DFT results

- hydroxylated (0001) surface of α-Al₂O₃ at a bridging OH coverage of 15.3 nm⁻², band of the skeletal bend at CH bonded to two C and Hf (the lower in wavenumber of 2 such; one mode per cell) at the reacting site after the step O-H* + Hf(MeCp)2Me(OMe) → O-Hf(MeCp)2(OMe)* + CH4, 1.4 nm² cell: r2SCAN+rVV10 (remark: such values missed their lab check in r2SCAN+rVV10; the product may have lower forms) harmonic frequency 623 cm-1